First-principles data

Ag5Au2Ge (Pbam) was studied in r2SCAN, where its cell volume per atom equals 17 Å³/atom.